Calculated properties

We ran DFT (r2SCAN) on Zr5FeBi2 [Pbam] and found that its Fermi-level DOS projected onto Zr 4d orbitals (per eV per Zr atom) is 0.71, its Fermi-level DOS projected onto Fe 3d orbitals (per eV per Fe atom) is 0.46, its Fermi-level DOS projected onto Bi 6s orbitals (per eV per Bi atom) is 0.008 and its Fermi-level DOS projected onto Bi 6p orbitals (per eV per Bi atom) is 0.096. We ran DFT (r2SCAN) on SrAu₂ZnGa₂ [P3̄m1, No. 164] and found that its 5d-projected electron count per Au site in the occupied bands is 9.6, its centre of gravity of the occupied Au 5d states with respect to the Fermi energy is -5.30 eV, its 3d-projected electron count per Zn site in the occupied bands is 10, its centre of gravity of the occupied Zn 3d states with respect to the Fermi energy is -7.82 eV, its 4s-projected electron count per Ga site in the occupied bands is 1.5 and its centre of gravity of the occupied Ga 4s states with respect to the Fermi energy is -6.50 eV.